Computed values

With r2SCAN+rVV10, we obtain for the etch step (*O)SiF3 + HF(g) + NH3(g) → *OH + NH3(g) + SiF4(g) (HF breaking the last Si-O back bond, with NH3 as the proton's relay; once the site has reacted with 2 HF) on amorphous SiO2 with 4.1 F per nm² (at the Si that starts bonded to F at 1.56, F at 1.57, F at 1.57 and O at 1.60 Å, whose 1.60 Å bond breaks, 1.45 nm² cell) (remark: one patch of a glass that a learned potential made; one site of one small amorphous model; the saddle covers only a later part of the step; the surface is metastable, as it has a lower form; so low a frequency is only rough) a lower limit for the imaginary reaction-coordinate frequency of the activated complex of 110 cm^-1.
With optB88-vdW//rev-vdW-DF2, we obtain for the decomposition of surface-bound CF₃C(O)O to surface-bound CF₃CO and oxygen adatom on Ir(100) (remark: the same calculation in rev-vdW-DF2 missed its lab check) an activation energy (Ea) relative to the adsorbed reactant state of 0.54 eV.
With PBEsol ΔSCF on r2SCAN+rVV10 geometries, we obtain for a C atom (in C2HCoO2; bonded to O and Co; one of 2 alike) of the adsorbed product of the step Si-H* + CoCp(CO)2 → Si-Co(CO)2* + CpH on Si(100)-(2×1), with one H on each dimer atom (coverage 0.85 per nm²) (remark: not checked against measurements; the product may have lower forms; less sure, as electrons probably drifted into a level that the hole pulls down) a core-level C 1s binding-energy shift (relative to C bonded to O and Co in gaseous CoCp(CO)2) of -2.02 eV.
With PBEsol on r2SCAN geometries, we obtain for Hf on Si's site in NiSi (Pnma) (rich limits set by the pure elements or spontaneous vacancies, ignoring other compounds) (remark: not checked against measurements) a solution energy of Hf under Ni-rich conditions, relative to bulk Hf of -0.23 eV and a solution energy of Hf under Si-rich conditions, relative to bulk Hf of 0.96 eV.
With ωB97X-D3(BJ), we obtain for the gas-phase reaction Hf(MeCp)2(CH3)2 + cyclo[OSiH2OSiH2OSiH2] → Hf(OSiH2OSiH2OSiH2(cyclo[C(CH3)CHCHCHCH]))(MeCp)(CH3)2 (second reactant: a molecular model of a siloxane ring of three Si; surface modeled: silica) (remark: another of the model's groups binds in the highest saddle, which may lie too low) an entropy of activation at 298 K and 1 bar (singlet pathway, from separated reactants) of -205.3 J/(mol K) and a zero-point energy correction to the activation enthalpy from separated reactants (singlet pathway) of 3.8 kJ mol⁻¹.
With RPBE-D3//r2SCAN+rVV10, we obtain for dicobalt hexacarbonyl tert-butylacetylene adsorbed on bare In0.5Ga0.5As(110) (associative (non-dissociative) adsorption at 0.51 nm⁻²) (remark: the same calculation in r2SCAN+rVV10 missed its lab check; the alloy is an ordered stand-in) an E_ads (negative for stable adsorption) of -0.61 eV.
Calculations on N on O's site in HfZrO4 (Pc) (on the O site with 2 Hf + 1 Zr neighbours at a mean 2.11 Å, net spin 1 μB at charge +2 and 0 μB at charge +1, in a metastable form at charge +1) with HSE06 (remark: such barriers missed their lab check, and real ones can be far lower) yield a classical electron capture barrier at charge +2 from the configuration coordinate diagram of 1.24 eV and an Eb (Marcus), electron capture, q = +2 of 0.98 eV.
With RPBE at r2SCAN's lattice, we obtain for Ga on Sb's site next to interstitial H in zinc-blende GaSb (F-43m) (charge -1, Cs but nearly C3v symmetry) a d_min(H–Ga) at the defect (64-atom host supercell, 1 k-point) of 1.645 Å.